DFT results

Compound; Symmetry; Functional; Lowest ω_opt(Γ) (< 0 if imaginary) [cm-1]
YPtSb; F-43m; DFT-PBE; 122.3